We ran HSE06 on PdBaF4 [I4/mcm] and found that its calculated band gap Eg is 3.78 eV.

When ordered AgIn0.5Ga0.5TeSe [C2] is calculated with HSE06+D3, the calculated band gap Eg is 1.24 eV.

We ran HSE06 on Pt7Sn(SO4)8 [P-1] and found that its calculated band gap Eg is 3.48 eV.

We ran r2SCAN+rVV10 on V3ScO9 [P21] and found that its calculated band gap Eg is 2.05 eV.